Simulation summary

* Sn diffusion along the coincidence interface of Cu(111) with Ta-terminated trigonal Ta2N(0001), matched at 13:9 surface cells, rotated by 13.9°, Ta2N strained by -1.2% and -1.2%: RPBE (remark: the same calculation in r2SCAN missed its lab check; an idealized interface) E_m of the Sn–vacancy complex on Cu sites, ∥ [-101] 1.10 eV, E_m of the Sn–vacancy complex on Cu sites, ∥ [1-21] 1.10 eV
* gaseous CrOBr2, name: dibromooxochromium: G0W0@ωB97X-D3(BJ)//ωB97X-D3(BJ) (remark: not checked against measurements) negative of the energy of occupied level 13 relative to vacuum, counted from the highest, degenerate levels grouped 15.1 eV, negative of the energy of occupied level 14 relative to vacuum, counted from the highest, degenerate levels grouped 15.3 eV, negative of the energy of occupied level 15 relative to vacuum, counted from the highest, degenerate levels grouped 24.2 eV, negative of the energy of occupied level 16 relative to vacuum, counted from the highest, degenerate levels grouped 29.5 eV, negative of the energy of occupied level 17 relative to vacuum, counted from the highest, degenerate levels grouped 30.3 eV
* RuTi (Pm-3m), N trapped at a vacancy of Ru, N next to 1 Ru and 4 Ti: DFT-r2SCAN (remark: not checked against measurements) E_b of interstitial N to the vacancy (no ZPE, E_b > 0 for attraction) 1.72 eV, interstitial N–vacancy binding energy including zero-point energy (positive = attractive) 1.72 eV
* polar Pca2₁ ZrO2 with cation-site fractions of 6.25% Sr and 12.5% Ta, stress-free, one quasi-random Zr26Ta4Sr2O64 cell, single domain, axis 1 the long one and 3 along the polarization as counted from fluorite: DFT-r2SCAN (remark: not checked against measurements) 33 component of the piezoelectric strain tensor d -0.8 pm/V, 31 component of the piezoelectric strain tensor d -8.7 pm/V, 32 component of the piezoelectric strain tensor d -3.7 pm/V, 15 component of the piezoelectric strain tensor d -4.6 pm/V, 24 component of the piezoelectric strain tensor d 12.8 pm/V, film piezoelectric modulus d33,f under substrate clamping, along c -3.97 pm/V